Calculated properties

nevskite (BiSe) [P-3m1], Cd substituting for Bi (site 2 of 3), 1 in 18 | mBEEF (remark: doubtful: it includes the strain energy of another functional's geometry) | substitution energy: -0.40 eV
orthorhombic BaLaNO [Pmc21] | GGA-PBEsol | mean electronic relative permittivity: 5.776 | long-wavelength refractive index (mean over directions): 2.403
stannite copper cadmium tin selenide, Ru-on-Cu substitution, substitution level 1/8 | r2SCAN meta-GGA | lattice constant a: 5.895 Å | lattice constant c: 11.40 Å | mean distance from the doped site to its 4 nearest neighbours: 2.394 Å | change in volume per atom: 0.781 %
orthorhombic In3GaP3As [Amm2], neutral Ga-on-As antisite defect, 32 atoms per supercell, pure elements as reference | GGA-PBEsol | formation energy: 1.90 eV
trigonal InGeGaTe3 [P3m1], neutral Te interstitial, 24 atoms per supercell, pure elements as reference | DFT-LDA (remark: doubtful: it includes the strain energy of another functional's geometry) | formation energy: 2.48 eV
monoclinic Cd2Zn3Se2Te3 [Cm] | PET-OMat-S (machine-learned potential) | lowest optical phonon at the zone centre (negative if imaginary): 40.82 cm⁻¹
rhombohedral CsSrCaO6I [R3] | GGA-PBEsol | bulk modulus: 70 GPa
RbSnCl2I [P21/m] | HSE06 hybrid DFT | calculated band gap: 2.66 eV